DFT results

MgSi10C10 in #160; HSE06; volume 10.5 Å^3/atom